Task: estimate the DFT-r2SCAN result for hexagonal ZrOsSi in P-62m, #189.
Answer: density of electronic states g(E) within roughly 0.2 eV on either side of the Fermi level 0.437 states/eV per atom

Task: estimate the HSEsol result for cubic W2MoCr in Fm-3m, #225.
Answer: density of electronic states g(E) within roughly 0.2 eV on either side of the Fermi level 0.243 states/eV per atom and ⟨vF⟩ 4.278 10⁵ m/s

Q: What does DFT (LDA) give for rhombohedral W4Pt in R-3m, #166?
A: The density of electronic states g(E) within roughly 0.2 eV on either side of the Fermi level is 0.976 states/eV per atom.

Task: estimate the DFT-HSE06 result for trigonal SrLaPt2P2 in P-3m1, #164.
Answer: density of electronic states g(E) within roughly 0.2 eV on either side of the Fermi level 0.166 states/eV per atom, modulus of rigidity (Hill average) 43.99 GPa, isotropic Young's modulus in the Voigt–Reuss–Hill (VRH) scheme 115.6 GPa, elastic stiffness c11 198.7 GPa, elastic stiffness c12 119.3 GPa and elastic stiffness c13 49.27 GPa

Task: estimate the DFT-HSE06 result for orthorhombic Zr3NbCN3 in Amm2, #38 (remark: doubtful: the k-mesh, or the interpolation on it, may be too coarse).
Answer: density of electronic states g(E) within roughly 0.2 eV on either side of the Fermi level 0.258 states/eV per atom

Task: estimate the optB88-vdW result for monoclinic VTiGe4 in C2/m, #12.
Answer: density of electronic states g(E) within roughly 0.2 eV on either side of the Fermi level 0.591 states/eV per atom

Q: What does AM05+SOC give for tetragonal NbPd in P4/mmm, #123?
A: The density of electronic states g(E) within roughly 0.2 eV on either side of the Fermi level is 0.775 states/eV per atom.

Q: What does DFT-PBEsol give for Cd5Cu in P4/mmm (on the lattice of Au5Cu)?
A: The density of electronic states g(E) within roughly 0.2 eV on either side of the Fermi level is 0.298 states/eV per atom.

Task: estimate the DFT-HSE06 result for tetragonal Mg3Cu2Tl in P4/mmm, #123.
Answer: density of electronic states g(E) within roughly 0.2 eV on either side of the Fermi level 0.285 states/eV per atom

Q: What does TM give for delafossite PdCoO2 (at 5 GPa)?
A: The density of electronic states g(E) within roughly 0.2 eV on either side of the Fermi level is 0.127 states/eV per atom.

Q: What does AM05 give for rhombohedral NbWTi2C4 in R3m, #160?
A: The density of electronic states g(E) within roughly 0.2 eV on either side of the Fermi level is 0.359 states/eV per atom.

Task: estimate the optB86b-vdW result for hexagonal ZrPdGe in P63mc, #186.
Answer: density of electronic states g(E) within roughly 0.2 eV on either side of the Fermi level 0.299 states/eV per atom

Q: What does DFT-r2SCAN give for fluorite-type platinum dialuminide in Fm-3m, #225 (ε_[111] = -2.4%, uniaxial)?
A: The density of electronic states g(E) within roughly 0.2 eV on either side of the Fermi level is 0.375 states/eV per atom, the ⟨vF⟩ is 10.29 10⁵ m/s, the E(ε) − E(0) is 3.977 meV atom⁻¹ and the axial stress under uniaxial loading (tensile positive) is -3.070 GPa.

Task: estimate the optB88-vdW result for tetragonal Hf2ZrRh in P4/mmm, #123 (ε_[110] = +1.6%, uniaxial).
Answer: density of electronic states g(E) within roughly 0.2 eV on either side of the Fermi level 0.942 states/eV per atom, ⟨vF⟩ 3.481 10⁵ m/s, E(ε) − E(0) 1.962 meV atom⁻¹ and axial stress under uniaxial loading (tensile positive) 1.947 GPa

Q: What does DFT-PBEsol give for Hf3Fe2Ni in P4/mmm?
A: The density of electronic states g(E) within roughly 0.2 eV on either side of the Fermi level is 0.781 states/eV per atom, the modulus of rigidity (Hill average) is 65.09 GPa, the isotropic Young's modulus in the Voigt–Reuss–Hill (VRH) scheme is 174.1 GPa, the elastic stiffness c11 is 291.2 GPa, the elastic stiffness c12 is 113.0 GPa and the elastic stiffness c13 is 135.1 GPa.

Q: What does DFT (LDA) give for cubic RhHf in Pm-3m, #221?
A: The density of electronic states g(E) within roughly 0.2 eV on either side of the Fermi level is 0.909 states/eV per atom and the ⟨vF⟩ is 5.571 10⁵ m/s.

Q: What does DFT-r2SCAN give for tetragonal Sc5Co4Ni in P4/mmm, #123 (ε_[100] = +1.6%, uniaxial)?
A: The density of electronic states g(E) within roughly 0.2 eV on either side of the Fermi level is 0.389 states/eV per atom, the spin polarisation of the electronic states near the Fermi level is 26.72 %, the maximum atom-resolved spin moment is 1.154 Bohr magnetons, the E(ε) − E(0) is 2.113 meV atom⁻¹ and the axial stress under uniaxial loading (tensile positive) is 2.734 GPa.

Q: What does DFT-PBEsol give for tetragonal CaCuMnGe2 in I-4m2, #119?
A: The density of electronic states g(E) within roughly 0.2 eV on either side of the Fermi level is 0.561 states/eV per atom, the spin polarisation of the electronic states near the Fermi level is -6.43 %, the modulus of rigidity (Hill average) is 45.97 GPa, the isotropic Young's modulus in the Voigt–Reuss–Hill (VRH) scheme is 116.0 GPa, the elastic stiffness c11 is 142.1 GPa and the elastic stiffness c12 is 29.29 GPa.

Task: estimate the r²SCAN+rVV10 result for tetragonal Au3InSb2 in I4/mmm, #139.
Answer: density of electronic states g(E) within roughly 0.2 eV on either side of the Fermi level 0.390 states/eV per atom

Task: estimate the DFT-HSE06 result for tetragonal BaFe2SbAs in I4mm, #107 (in the unit cell of BaMn2SbAs) (remark: doubtful: it relaxed to a cell whose proportions differ from the given one's by over 8%).
Answer: density of electronic states g(E) within roughly 0.2 eV on either side of the Fermi level 0.296 states/eV per atom, spin polarisation of the electronic states near the Fermi level 13.16 % and maximum atom-resolved spin moment 3.494 Bohr magnetons

Task: estimate the HSE12 result for TiIrRhAl in I-4m2.
Answer: density of electronic states g(E) within roughly 0.2 eV on either side of the Fermi level 0.182 states/eV per atom and ⟨vF⟩ 8.904 10⁵ m/s

Q: What does AM05 give for trigonal Y3Te2Se in P-3m1, #164?
A: The density of electronic states g(E) within roughly 0.2 eV on either side of the Fermi level is 0.608 states/eV per atom.

Task: estimate the DFT (LDA) result for orthorhombic CaZn2GaAl in Imm2, #44 (in the unit cell of LaZn2GaAl).
Answer: density of electronic states g(E) within roughly 0.2 eV on either side of the Fermi level 0.310 states/eV per atom

Task: estimate the DFT (LDA) result for RhPd in P-3m1.
Answer: density of electronic states g(E) within roughly 0.2 eV on either side of the Fermi level 1.823 states/eV per atom and ⟨vF⟩ 2.770 10⁵ m/s